Computed values

With HSE06-D3(BJ)//r²SCAN+rVV10, we obtain for the etch step (*Ge)2(*GeH)Ge• + CH3Cl(g) → (*Ge)2(*GeH)GeCl + CH3(g) (the dangling bond taking Cl from CH3Cl) on germanium (100) surface in the 2×1 reconstruction with one hydrogen atom at each end of every dimer (1.28 nm² supercell) (remark: not checked against measurements) a pre-reaction adsorption energy (negative = favorable) of -0.29 eV, an E_rxn (non-interacting products minus non-interacting reactants) of -0.03 eV, an adsorbed product complex energy with respect to the isolated reactants of -0.09 eV and a desorption energy of the gas-phase product of 0.05 eV.

With PBEsol at r²SCAN's lattice, we obtain for boron incorporated on the gallium sublattice complexed with interstitial beryllium (B_Ga–Beᵢ) in wurtzite GaN (space group P6₃mc, hexagonal) (charge +2, Cs symmetry, local vibrational mode: the 2nd highest of 13, mainly a stretch of N-Be) a mode frequency (harmonic) of 830 1/cm.

Calculations on chlorine incorporated on the tellurium sublattice (Cl_Te) in cubic ordered Mg₀.₇₅Cd₀.₂₅Te (space group P4̄3m, cubic) (alloy with an ordered atomic arrangement) with DD-RSH-CAM (remark: this method missed its lab check) yield a max. stable charge state q of 1 e and a lowest stable charge state q of -1 e.

With rev-vdW-DF2, we obtain for the reaction Ni(tmeda)Cl* → Ni(tmeda)* + Cl* on Al-terminated NiAl(100) (tmeda: tetramethylethylenediamine) (remark: this method missed its lab check) an energy barrier for the surface reaction from the adsorbed initial state of 0.17 eV.

Calculations on zinc blende AlN with Ga on 12.5% of the cation sites and Lu on 12.5% of the cation sites (stress-free, one quasi-random Al36Ga6Lu6N48 cell) with r²SCAN+rVV10 yield an effective coordination number of nitrogen of 3.8 and a mean bond distance of N to its bonded neighbours of 1.922 Å.

Calculations on W replacing Hf near the interface of amorphous HfO₂ on a single WS₂ layer (z = 2.2 Å into a-HfO₂ (z = 0 at interface 1), bonding neighbors: 7 O) with HSE06+D3(BJ) (remark: one site in one model; the defect moves or rebonds away from this site; not converged with the cell's size; its depth differs with its charge; this method missed its lab check) yield a U_eff = E(q+1) + E(q−1) − 2E(q) at q = +1 of 0.61 eV and a U_eff = E(q+1) + E(q−1) − 2E(q) at q = 0 of -0.41 eV.

With r²SCAN ΔSCF on r²SCAN+rVV10 geometries, we obtain for a surface In atom (bonded to 3 P, and to O of the adsorbate; 0.5 Å below the adsorbate-free surface's top heavy atom) beside intact adsorbed H2O2 on bare InP(110) (coverage 0.68 per nm²) (remark: its lab check passed, but had no case like this; at best metastable, as a reacted form is lower) a ΔBE(In 3d5/2) vs. the substrate peak of 0.14 eV, an In 3d5/2 BE shift from the substrate line (initial-state part only) of -0.12 eV and a core-hole screening contribution to the In 3d5/2 BE shift relative to the substrate signal of 0.26 eV.

Calculations on selenium incorporated on the oxygen sublattice (Se_O) in alpha-Al₂O₃ (space group R3̄c, rhombohedral) (charge +1, spin 1/2, about C2 symmetry, nucleus: Al with 6 O at 1.85 to 2.04 Å, 4.74 Å from the atom with the most spin, mean of 2 alike) with PBEsol on HSE06 geometries (remark: this charge is never the stable one) yield an e²qQ/h of ²⁷Al of 2.99 MHz and a Voronoi atomic spin population ρ of 0.006 electrons.

Calculations on hydrogen interstitial defect in amorphous In-Ga-Sn oxide of metal composition In:Ga:Sn = 4:1:1 (q = -1, hydroxyl site: O coordinated by In (2.12 Å), In (2.16 Å), next O 2.42 Å away from H) with DFT-r2SCAN (remark: a learned potential made the glass; this method's wavenumbers just missed their lab check) yield a harmonic vibrational frequency of the O-H stretch of 3740 1/cm, an O-H bond length of 0.966 Å and a net charge on H by Bader partitioning of 0.57 e.

Calculations on a C atom (in a molecule with no bond to the surface; bonded to 2 H and 2 C; one of 2 alike) of intact adsorbed Ru(EtCp)2 on surface-hydroxylated m-HfO₂(1̄11) (2.3 OH_t and 2.3 OH_br per nm²) (adsorption density 0.76 nm⁻²) with r²SCAN ΔSCF on r²SCAN+rVV10 geometries (remark: not checked against measurements) yield a core-level C 1s binding-energy shift (relative to C bonded to 2 H and 2 C in gaseous Ru(EtCp)2) of -0.24 eV, an initial-state part of the C 1s shift (relative to C bonded to 2 H and 2 C in gaseous Ru(EtCp)2) of 0.53 eV and a final-state (screening) part of the C 1s shift (relative to C bonded to 2 H and 2 C in gaseous Ru(EtCp)2) of -0.77 eV.

Calculations on bulk GaP (F-43m) in which Te substitutes for 6.25% of the P (N_Te = 1.5×10²¹ cm⁻³) (non-SOC calculation, ordered array of neutral impurities, host at its undoped r2SCAN lattice constants) with HSE06 on r²SCAN geometries (remark: not checked against measurements) yield an energy of the L valley above the CBM (undoped) of 0.238 eV, a doping-induced shift of the L valley relative to the conduction band edge of 0.149 eV, a Γ-valley energy relative to the conduction band minimum in the undoped host of 0.505 eV and a doping shift ΔEΓ − ΔEc of the CB valley at Γ relative to the band edge of 0.245 eV.

Calculations on an O atom (neighbours Ga at 1.86 Å (which has 5 O), Ga at 2.01 Å (5 O), In at 2.11 Å (5 O); H at 2.21 Å; 2.21 Å from the defect) at an O vacancy with one H 2.6 Å away (charge -1; as H on metal; the missing O was bonded to 1 In, 1 Ga and 1 Zn; the metals nearest to the vacant site are In at 1.5 Å, Ga at 1.6 Å, Ga at 2.6 Å, Ga at 3.5 Å and Ga at 3.6 Å) in InGaZnO₄ (amorphous) with HSE06 on r²SCAN geometries (remark: such values missed their lab check; a learned potential made the glass; the structure isn't a minimum in HSE06; metals trap two of the electrons, and in HSE06 such forms are almost never as stable as charge +1; the sign means little, as η is near 1) yield an electric quadrupole coupling constant C_Q of the O-17 nucleus of -2.95 MHz and an electric field gradient asymmetry parameter of 0.94.

With PBEsol + Landauer transport, we obtain for Co in fcc Cu (at the Σ3 (112)[11̄0] STGB) (occupying Cu lattice sites, 3.19 solutes per nm²) (remark: the same calculation in r2SCAN missed its lab check on pure metals' clean boundaries; the solute hardly binds there; the solute's site lies off the boundary plane; the functionals differ widely on the added resistance; what a magnetic solute adds depends strongly on the functional; may not be converged) a RA_doped − RA_clean of 0.262 fΩ m², a specific resistance of 0.366 fΩ m², a R̄ of 29.2 % and a Landauer conductance per unit cross-sectional area of 0.7986 ×10¹⁵ S/m².

With r²SCAN+rVV10, we obtain for AlN(0001) with every outermost Al singly capped (OH:H₂O = 3:1), after adsorptive uptake of 4.0 HF nm⁻² (surface unit cell of 1.00 nm²) (remark: a rebuilt layer, which a real surface needn't reach; from a provisional projection; the polar slab has an unscreened field; the starting surface has a lower form) a mean ICOHP of the intact Al–N back bonds before modification, for surface Al bonded to 1 F of the added atoms of -5.58 eV and a mean ICOHP per intact Al–N back bond in the modified surface, surface Al carrying 1 added F of -5.71 eV.

With optB86b-vdW on r²SCAN geometries, we obtain for chromium incorporated on the vanadium sublattice (Cr_V) in trigonal V₂N (space group P3̄1m, trigonal) a Cr site moment, m(Cr) of 0 μB.

Calculations on extra O atom at an interstitial site near the SiO₂/Si₃N₄ interface (3.0 Å deep in the amorphous SiO₂ measured from interface #1, number of Si bonds 2 for charge 0 e and 2 for charge -2 e) with DFT-HSE06 (remark: one site in one model) yield a total spin magnetic moment (q = -2) of 0.00 μB, a minimum bond length at the O atom (O–Si bond), charge state -2 of 1.585 Å and a q_IAO(O), charge state -2 of -0.93 e.

With RPBE on rescaled r²SCAN geometries, we obtain for C at a vacancy trap on the Ru sublattice of cubic RuTi (space group Pm3̄m, cubic) (C with 1 Ru and 4 Ti neighbors, incl. vacancy formation, μ_C from diamond, μ_Ru from pure Ru) (remark: not checked against measurements) an E_sol (no ZPE) of 2.89 eV.

Calculations on the WS₂/Ga₂S₃ heterobilayer with polar α-In₂Se₃-type Ga₂S₃ (WS₂ (2×2) rotated 30° on the four-coordinate face of the polar monolayer (√3×√3), the latter strained to match and polarized toward the interface) with optB86b-vdW (remark: not checked against measurements; this method probably binds layers somewhat too strongly) yield an Eb of 18.29 meV/Å².

With LAK on r²SCAN geometries, we obtain for an O atom (bonded to 3 Ga; 2.76 Å from the defect) at interstitial H (charge +1; as a hydroxyl; nearest metals Ga at 2.4 Å, Ga at 2.4 Å, Ga at 2.5 Å, Ga at 2.5 Å and Ga at 2.6 Å) in amorphous Ga2O3 (remark: such values missed their lab check; a learned potential made the glass) an electric quadrupole coupling constant C_Q of the O-17 nucleus of 4.32 MHz.

With harmonic transition-state theory on r²SCAN+rVV10//rev-vdW-DF2, we obtain for the reaction Hf(CH3O)(MeCp)2(CH3)(NH2)* → Hf(CH3O)(MeCp)2(CH3)* + NH2* on Hf/N-terminated HfN(100) (remark: the same calculation in rev-vdW-DF2 missed its lab check on barriers) a log10 kf(200 °C) in s⁻¹ of -0.6, a log10 kf(300 °C) in s⁻¹ of 1.7, a log10 kf(400 °C) in s⁻¹ of 3.3 and a 300 °C reverse rate constant per site at unit coverages, log10(k/s⁻¹) of -2.8.

With ωB97X-D3(BJ), we obtain for the transition state of the gas-phase insertion Ni(tmeda)Cl2 + SiF2 → Ni(SiClF2)(tmeda)Cl (singlet path; tmeda: tetramethylethylenediamine) (remark: spin-contaminated) an imaginary frequency magnitude of 80 1/cm, a sum of Hirshfeld atomic charges Σq over the fragment from reactant 1 of 0.21 e and a magnitude of the net spin population on the first reactant's atoms of 0.04.

Calculations on barium incorporated on the silicon sublattice (Ba_Si) in beta-Si₃N₄ with DFT-HSE06 (remark: the host's gap may be too narrow) yield a (1+/0) donor level above the valence band of 0.53 eV, a donor ionization energy (1+/0) of 5.24 eV, an acceptor ionization energy (0/1−) of 1.06 eV and a (0/1−) acceptor level below the conduction band of 4.71 eV.

Calculations on PhNH2 on bare InAs(110) (0.64 intact molecules per nm²) with RPBE-D3//r²SCAN+rVV10 (remark: the same calculation in r2SCAN+rVV10 missed its lab check) yield an adsorption energy E_ads (negative = exothermic) of -0.99 eV.

With DFT (LDA), we obtain for Sc,V-codoped polar orthorhombic HfO₂ (Pca2₁) with 6.25% Sc and 6.25% V on the cation sites (0 GPa, Hf₂₈Sc₂V₂O₆₄ quasirandom supercell, single configuration, single domain, 1-axis on the long axis, 3-axis on the polarization vector as defined from cubic fluorite) (remark: not checked against measurements) an effective piezoelectric coefficient d33,f of a clamped film along c of -4.71 pm/V.